First-principles data

crystal, case, functional, remark, result
Ga2O3 (amorphous), "Ga atom (bonded to 5 O; to 4 O without the defect; 3.47 Å from the defect) at an O vacancy (charge +2; the missing O was bonded to 3 Ga; nearest metals Ga at 2.4 Å, Ga at 2.5 Å, Ga at 2.6 Å, Ga at 3.5 Å and Ga at 3.5 Å)", r2SCAN, "not checked against measurements; a learned potential made the glass; includes a lasting rearrangement of the glass; without the cell's charged background, about 0.2 eV higher per unit of positive charge; with the core hole its sign may differ", "Ga 1s binding energy shift in the initial-state approximation, relative to the Ga mean in the pristine film 0.12 eV; initial-state contribution to the Ga 1s binding energy shift, referenced to the same atom with no defect present 0.21 eV"
clean Mo(110) surface, "Si atom (in C3H9Si; bonded to 3 C, and to 3 Mo of the surface) of the adsorbed product of the step SiMe3(NMe2) → SiMe3* + NMe2*, 0.89 nm⁻² coverage", r2SCAN ΔSCF on r2SCAN+rVV10 geometries, "its lab check passed, but had no case like this; the product may have lower forms", BE(Si 2p3/2) relative to the Fermi edge with single-line experimental calibration 99.85 eV